Calculated properties

| formula | system | theory | remark | stable charge q for EV ≤ EF ≤ EC of Si [e] |
|---|---|---|---|---|
| Si dangling bond (backed by two Si and one O) with Al in place of the Si near the interface of HfO2/SiO2 on Si(001) | 0.5 Å into the Si from interface 4, the lower (001) face of Si against SiO2 | HSE06 | one site in one model; shallow levels aren't counted | 0.00 |